Calculated properties

With PBEsol, we obtain for monoclinic CoVS$_{3}$ (P2$_{1}$/m, monoclinic) a mean density of states in a window of roughly ±0.4 eV centred on E$_{F}$ of 0.523 states/eV per atom.
With PBEsol, we obtain for hexagonal CdSe (cadmium selenide) (P6$_{3}$/mmc, hexagonal) a mean density of states in a window of roughly ±0.4 eV centred on E$_{F}$ of 0.134 states/eV per atom.
With r²SCAN+D3(BJ), we obtain for monoclinic CuAuS$_{2}$F$_{2}$ (P2/c, monoclinic) (superlattice period 2 + 2) a formation energy of -0.7 eV/atom.
Calculations on monoclinic NiPtGe$_{4}$ (P2/m, monoclinic) (superlattice period 1 + 1) with HISS yield a computed band gap of 0.0 eV.
With LDA, we obtain for a 2D sheet of SnAt$_{2}$ an EA of 4.1 eV.
Calculations on tetragonal Ti$_{4}$CN (I$\bar{4}$m2, tetragonal) (superlattice period 1 + 1) with r2SCAN yield a mean density of states in a window of roughly ±0.4 eV centred on E$_{F}$ of 0.533 states/eV per atom.
Calculations on monoclinic HfTiZnN (P2/c, monoclinic) (superlattice period 2 + 2) with MS0 yield a mean density of states in a window of roughly ±0.4 eV centred on E$_{F}$ of 0.449 states/eV per atom.
Calculations on orthorhombic HfSiC$_{2}$ (Pmc2$_{1}$, orthorhombic) with rSCAN (remark: doubtful: it includes the strain energy of another functional's geometry) yield a formation energy of -0.3 eV/atom.